Calculated properties

At the DFT (PBE) level, Na₃Li₃Bi₂ in P6̄m2 shows an a-axis length of 5.183 angstrom and a c-axis length of 9.234 angstrom.
At the DFT (PBEsol) level, Co in Fm-3m shows an a-axis length of 3.466 angstrom, a density ρ of 9.397 g/cm3, an average nearest-neighbor distance ⟨d_NN⟩ of 2.451 angstrom and a minimum distance between any two atoms of 2.451 angstrom. Measurements on it find a = 3.544 Å (β, face-centered cubic, powder, 291 K, annealed at 793-823 K and quenched, X-ray diffraction) and a density of 8.7 g/cm³ (β, 293 K).
At the DFT (PBE) level, SnSi₃Ge₄ in Amm2 (under -2.4% of biaxial strain in the (010) plane ({110} on the underlying cubic axes)) shows an a-axis length of 3.969 angstrom, a unit-cell edge length b of 8.234 angstrom and a c-axis length of 11.26 angstrom.
At the DFT (PBEsol) level, Sn₃Ge₂SiN₈ in C2/m shows an a-axis length of 10.46 angstrom, a unit-cell edge length b of 6.046 angstrom and a c-axis length of 6.102 angstrom.